DFT results

| Formula | Space group | System | Method | Remark | Result |
|---|---|---|---|---|---|
| KSmSe2 | R-3m, rhombohedral | P = 1.5 GPa | r²SCAN | - | mean density of states in a window of roughly ±0.2 eV centred on EF 1.258 states/eV per atom; mean Fermi speed 0.478 10⁵ m/s; DOS spin polarization near EF 99.63 %; maximum site-projected spin moment 5.259 μB |
| HfRuIrAl | F-43m, cubic | under uniaxial strain of -1% in the [111] direction | MACE-MPA-0 (machine-learned potential) | - | lowest zone-center optical phonon frequency (negative if imaginary) 159.0 cm^-1 |
| BaZn2GaSn | I4mm, tetragonal | - | vdW-DF-cx | - | mean atomic volume 23.2 Å³/atom |
| Mn3HgS2Te2 | P3m1, trigonal | - | optB88-vdW | not the ground state; doubtful: it includes the strain energy of another functional's geometry | formation energy -0.19 eV/atom |
| TlGaO2Cl2 | C2/c | - | MACE-MPA-0+D3(BJ) (machine-learned potential) | - | formation energy -1.31 eV/atom |
| YScAl2O6 | R-3, rhombohedral | - | GGA-PBEsol | - | lowest zone-center optical phonon frequency (negative if imaginary) 98.58 cm^-1; average ε∞ 3.796; long-wavelength index of refraction (isotropic average) 1.948; Δn (ne − no) 0.016 |
| MnAlSn | Pnma, orthorhombic | biaxial ε∥ = -1.6%, (001) plane | r²SCAN | - | lowest zone-center optical phonon frequency (negative if imaginary) 101.4 cm^-1 |
| LaAlIn2O6 | R-3 | - | r²SCAN | without LO-TO splitting | maximum zone-center phonon frequency (no LO-TO splitting) 609 cm^-1 |